formula	symmetry	case	method	remark	result
reaction Mo((CH3)3CN)2(N(CH3)2)2* + O* → Mo(CH3C(CH2)(CH3)N)((CH3)3CN)(N(CH3)2)2* + OH* on Mo(110)	-	-	harmonic transition-state theory on optB88-vdW//rev-vdW-DF2	the same calculation in rev-vdW-DF2 missed its lab check on barriers	200 °C forward rate constant per site at unit coverages, log10(k/s⁻¹) -3.1; 300 °C forward rate constant per site at unit coverages, log10(k/s⁻¹) -0.3; 400 °C forward rate constant per site at unit coverages, log10(k/s⁻¹) 1.6; log10 of the reverse rate constant in s⁻¹ at 300 °C, per site at unit coverages 6.8
CF$_2$ on the hydroxylated (0001) surface of hexagonal La$_2$O$_3$ carrying 10.0 OH groups per nm²	-	coverage 0.83 per nm², intact	rev-vdW-DF2//r2SCAN+rVV10	not checked against measurements; one of several forms of this termination; the surface is metastable, as it has a lower form; at best metastable, as a reacted form is lower in r2SCAN+rVV10; a bond of the surface opens	E$_{slab}$+ads − E$_{slab}$ − E$_{ads}$,free -1.57 eV
gaseous Pd(O2CH)⁺	-	singlet, cation of: (formato)palladium	ωB97X-D3(BJ)	-	zero point energy (ZPE) 0.636 eV; harmonic frequency of the softest vibrational mode 320 cm-1; highest harmonic vibrational frequency 3181 cm-1
Zn on the Co site at the Σ11 (113)[1$\bar{1}$0] symmetric tilt grain boundary of fluorite-structured CoSi$_2$	-	2.13 solute atoms per nm²	r²SCAN	-	nearest-neighbour Zn–Si spacing (minimum) 2.44 Å; nearest-neighbour Zn–Co spacing (minimum) 2.60 Å; GB expansion along the plane normal, referenced to the clean GB 0.16 Å
gaseous SnF4⁻	-	doublet, anion of: tin tetrafluoride	ωB97X-D3(BJ)	-	zero point energy (ZPE) 0.175 eV; harmonic frequency of the softest vibrational mode 87 cm-1; highest harmonic vibrational frequency 566 cm-1
gas-phase dissociation GaMe2(nPr) → GaMe(nPr) + CH3	-	-	CCSD(T)//ωB97X-D3(BJ)	not checked against measurements	0 K bond dissociation energy 3.27 eV
rock-salt tin monoarsenide	Fm$\bar{3}$m, no. 225	r2SCAN structure	r2SCAN + Boltzmann transport with a constant mean free path	this method missed its lab check	apparent carrier conc. n$_{Hall}$ at 295 K (from magnitude of avg. R$_H$) 2.42 ×10²² cm⁻³; Hall mobility at 295 K divided by the mean free path in nm 2.68 cm²/Vs
Cl at the coincidence interface of Ru(0001) with Al-terminated α-Al2O3(0001)	-	substituting for Ru 1.0 Å from the interface plane, one solute atom per 0.76 nm², matched at 3:1 surface cells, rotated by 30°, Al2O3 strained by -1.6% and -1.6%	r²SCAN	not checked against measurements; an idealized interface, with no sites tried inside the Al2O3; the cell's two interfaces act on each other across the thin layer; a lower structure may exist	energy of the segregated solute minus that of the solute on a substitutional site in bulk Ru -1.79 eV
InGaZnO$_4$ in a low-density amorphous state at 5.24 g/cm³	-	O atom (bonded to 1 Ga and 2 Zn; 2.67 Å from the defect) at an O vacancy (charge 0; the missing O was bonded to 1 In and 3 Zn; nearest metals Zn at 1.8 Å, In at 1.9 Å, Zn at 2.3 Å and Zn at 2.7 Å)	r²SCAN	not checked against measurements; a learned potential made the glass; with the core hole its sign may differ	initial-state contribution to the O 1s binding energy shift from the average over O atoms in the defect-free film 0.26 eV; initial-state oxygen 1s core-electron binding energy minus that of the same atom without the defect 0.42 eV
wurtzite GaN	P63mc	B on Ga's site next to interstitial N, charge 0, spin 1/2, about Cs symmetry	DD-PBE0 on HSE06 geometries	-	total net spin on boron atoms 0.00 electrons; total net spin on gallium atoms 0.05 electrons; total net spin on nitrogen atoms 0.95 electrons
the reaction NH* → H* + N* on Al/Ni-terminated NiAl(110) precovered with 10.7 O per nm²	-	0.94 nm² cell	harmonic transition-state theory on rev-vdW-DF2	this method missed its lab check on clean surfaces' barriers; the surface itself rearranges; the layer rearranges into a higher form than its reference, and a lower one may exist	200 °C forward rate constant, log10(k/s⁻¹) 1.8; 300 °C forward rate constant, log10(k/s⁻¹) 3.8; 400 °C forward rate constant, log10(k/s⁻¹) 5.3
Si-O bond breaking by H2O in the water-solvated Si(OH)$_2$F-OSi(OH)$_3$ cluster model of SiO$_2$	-	3 further explicit waters, in pure water, associative path	DLPNO-CCSD(T)/CBS//B3LYP-D4 plus ωB97M-V/SMD solvation	this method missed its lab check	G$_{rel}$ of the product complex (25 °C, reference: infinitely separated reactants) 21.3 kJ mol⁻¹
4H-carborundum	P6$_3$mc, no. 186	point defect F$_\text{C}$, 4H polytype, charge +3, on the C site with 4 Si at 1.88 to 1.90 Å, atom: Si with 3 C at 1.82 to 1.83 Å and 1 F at 1.88 Å, 1.9 Å from the defect	PBEsol ΔSCF on r2SCAN geometries	such values missed their lab check; the frozen core may make Si's shifts 10 to 20% too large	Si 2p XPS chemical shift vs. the equivalent site in the defect-free crystal 2.14 eV; ΔE$_B$(Si 2p) relative to the perfect-crystal Si site average 2.11 eV
tetragonal germanium oxide	-	F$_\text{O}$–V$_\text{Ge}$ complex, charge -2, spin 1/2, about Cs symmetry, nucleus: Ge with 6 O at 1.86 to 1.91 Å, 1.91 Å from the atom with the most spin	DD-PBE0 on HSE06 geometries	-	⁷³Ge quadrupolar coupling constant 13.9 MHz; net spin within the atom's Voronoi cell -0.008 electrons
gaseous MgCl(SH)	-	-	PBE0-D3(BJ)	-	Mg-L bond length (L bound through Cl) 2.176 Å; Mg-L bond length (L bound through S) 2.276 Å; IAO charge on the central Mg 1.53 e; Bader charge of the central Mg atom 1.65 e
CO$_2$(ads) on Ir(211)	-	-	optB88-vdW//rev-vdW-DF2	the same calculation in rev-vdW-DF2 missed its lab check on binding energies	adsorption Gibbs free energy ΔG$_{ads}$(T, p) at T = 200 °C and p = 10 Pa, harmonic approximation 0.49 eV; adsorption Gibbs free energy ΔG$_{ads}$(T, p) at T = 300 °C and p = 10 Pa, harmonic approximation 0.72 eV; adsorption Gibbs free energy ΔG$_{ads}$(T, p) at T = 400 °C and p = 10 Pa, harmonic approximation 0.94 eV
CHCO adsorbed on Rh(111) precovered with 6.0 CH3C per nm²	-	1.01 nm² cell	r2SCAN+rVV10//rev-vdW-DF2	the same calculation in rev-vdW-DF2 missed its lab check on clean surfaces; the slab's lower magnetic state isn't used	ΔE$_{form}$ with CH$_4$, H$_2$O and H$_2$ gases as the energy reference 2.69 eV; weakening of adsorption relative to the clean surface (positive if weaker) -0.02 eV
a-Al$_2$O$_3$ slab with 7.2 surface OH per nm²	-	reaction [CH3S]* + MoO2Cl2 → Cl* + [CH3S]MoO2Cl at a full inhibitor layer of methanethiol (bound by MeSH + OH* → CH3S* + H2O; 4.5 per nm²), 1.11 nm² cell, gas at 10 Pa	transition-state theory on HSE06-D3(BJ)//r2SCAN+rVV10	not checked against measurements; an unconfirmed saddle; one patch of a glass that a learned potential made; the slab has a lower form; with estimated vibrations	Arrhenius activation energy of the surface reaction starting from the adsorbed state at 400 °C 0.99 eV; base-10 logarithm of the unimolecular rate constant from the adsorbed state in s⁻¹ at 400 °C 5.8; common logarithm of the rate coefficient for the reverse process (per second) at 400 °C 7.9; log10 of the reaction probability per surface collision at 400 °C -2.1
amorphous In-Ga oxide (In:Ga = 3:1)	-	O atom (bonded to 3 In and 1 Ga; 2.76 Å from the defect) at interstitial H (charge -1; as a hydroxyl; nearest metals In at 2.7 Å, In at 2.7 Å, In at 2.7 Å, Ga at 2.8 Å and In at 3.2 Å)	r²SCAN	not checked against measurements; a learned potential made the glass; metals trap two of the electrons, and in HSE06 such forms are almost never as stable as charge +1; includes a lasting rearrangement of the glass; without the cell's charged background, about 0.2 eV higher per unit of positive charge; with the core hole its sign may differ	initial-state contribution to the O 1s binding energy shift from the average over O atoms in the defect-free film 0.75 eV; initial-state oxygen 1s core-electron binding energy minus that of the same atom without the defect 0.43 eV
the fourth intermediate in the aqueous cleavage of the Si-N bond of Si(NH2)2F-NHSiH3 (a cluster model of silicon nitride) by water (helped by H2SO4)	-	3 further explicit waters, etchant at 1 mol/L, its parts already together, associative path; at this point: adduct	B3LYP-D4/C-PCM	-	Si–N(leaving group) distance 1.772 Å
Si-doped o-ZrO$_2$ (Pca2₁) at 12.5% of the cation sites, with the dopants layered in successive adjacent cation planes perpendicular to a	-	stress-free, Zr28Si4O64 cell, single domain, axis 1 the long one and 3 along the polarization as counted from fluorite	r²SCAN	not checked against measurements	second-order elastic constant C44 80 GPa; second-order elastic constant C55 60 GPa; second-order elastic constant C66 100 GPa
a-InZnO (In:Zn = 1:5)	-	Zn atom (bonded to 3 O; to 4 O without the defect; 2.83 Å from the defect) at an O vacancy holding two H (charge +2; as one H on metal and a hydroxyl; the missing O was bonded to 1 In and 3 Zn; nearest metals Zn at 1.9 Å, Zn at 2.2 Å, In at 2.3 Å, Zn at 2.8 Å and Zn at 3.1 Å)	HSE06 on r2SCAN geometries	such values missed their lab check; a learned potential made the glass	⁶⁷Zn quadrupole coupling constant (C_Q) 46.9 MHz
the reaction MoO2Br2(g) + 5 SiH2I2(g) → MoSi2(s) + SiBr2(g) + 2 SiO(g) + 5 H2(g) + 10 I(g)	-	-	RPBE//rev-vdW-DF2	this method missed its lab check, putting depositions too far uphill	reaction energy from total electronic energies 18.53 eV; ΔG at 200 °C with each gas at 1 bar 12.25 eV; ΔG at 300 °C with each gas at 1 bar 10.98 eV; ΔG at 400 °C with each gas at 1 bar 9.72 eV
(210)-oriented twin boundary within monoclinic HfO$_2$	-	-	PBEsol	not checked against measurements; a lower structure may exist	grain boundary energy per unit area 1.514 J m-2
an adlayer of SiCl on Ru/Si-terminated CsCl-type RuSi(110)	-	0.97 nm² cell	RPBE//rev-vdW-DF2	not checked against measurements; at best metastable in rev-vdW-DF2	adlayer energy of formation normalized per adsorbate, 8.2 adsorbates per nm², reference gases SiH$_4$, HCl and H$_2$ -0.63 eV
dissociative electron ionisation of an isolated SF$_5$ molecule into SF$_4$⁺, atomic fluorine and 2 outgoing electrons	-	-	ωB97M-V//ωB97X-D3(BJ)	not checked against measurements	reaction threshold energy from thermochemistry at 0 K 13.33 eV
Si$_{0.5}$Ge$_{0.5}$(100)-(2×1), with one F on each dimer atom	-	etch step (*Ge)2SiF2 + F2(g) → (*Ge)SiF3 + *GeF (F2 breaking the Si-Ge back bond; once the site has reacted with 1 F2), at a site where one Si atom starts bonded to F at 1.58, F at 1.59, Ge at 2.37, Ge at 2.37 Å, 1.22 nm² cell	r2SCAN+rVV10	one random arrangement of the alloy	zero-point energy change upon adsorption prior to reaction 0.03 eV; zero-point energy correction to the reaction energy, from separated reactants to product 0.07 eV
H-terminated Ge(110) (apart from the reaction site)	-	band of the Ge-H stretch of GeH bonded to three Ge (2 modes per cell) at the reacting site before the step GeH3* → GeH* + H2(g) (at two bonded surface atoms (Ge-GeH3 and Ge-H)), 1.4 nm² cell	r2SCAN+rVV10	-	avg. bond length (stretching bonds) 1.544 Å; Cartesian IFC between the bonded atoms in the bond direction 14.7 eV/Å²
the gas-phase reaction SeH(vinyl) → SeH2 + C2H2	-	-	ωB97M-V//PBE0-D3(BJ)	not checked against measurements	ΔH‡ (298 K), one step 338.1 kJ mol⁻¹; one-step free-energy barrier, ΔG‡, at T = 298 K and p = 1 bar 332 kJ mol⁻¹; one-step free-energy barrier, ΔG‡, at T = 500 K and p = 1 bar 327 kJ mol⁻¹; one-step free-energy barrier, ΔG‡, at T = 700 K and p = 1 bar 322 kJ mol⁻¹
gas-phase dissociative ionization e⁻ + TiCl2(NEtMe) → TiCl2 + NEtMe⁺ (rearranged) + 2 e⁻	-	-	r2SCAN-D4//ωB97X-D3(BJ)	not checked against measurements	reaction threshold energy from thermochemistry at 0 K 8.83 eV
F-decorated O vacancy near the interface of amorphous Al$_2$O$_3$ on amorphous InGaZnO$_4$	-	1.4 Å into the amorphous Al2O3 from interface 2	r²SCAN	one site in one model; not checked against measurements	fluorine binding energy (positive when bound, relative to the free atom) for a charge-conserving reaction at q = +1 7.64 eV
clean C54-TiSi$_2$(001)	-	reaction HfCl4 → HfCl3* + Cl* at a full inhibitor layer of bis(dimethylamino)dimethylsilane (bound by SiMe2(NMe2)2 → SiC4H12N* + C2H6N*; 1.3 per nm²), 1.57 nm² cell, gas at 10 Pa	transition-state theory on optB88-vdW//r2SCAN+rVV10	not checked against measurements; from a constrained structure, not a true saddle; other bonds change too; the rate leaves out the wait in a deeper state, so may be far too fast; the slab has a lower form; the top may be a constrained point on the way into the layer; with estimated vibrations	common logarithm of the net per-site reaction rate in s⁻¹ at 150 °C, competition from other reactions ignored 2.1; common logarithm of the net per-site reaction rate in s⁻¹ at 250 °C, competition from other reactions ignored 1.6; common logarithm of the net per-site reaction rate in s⁻¹ at 350 °C, competition from other reactions ignored 1.3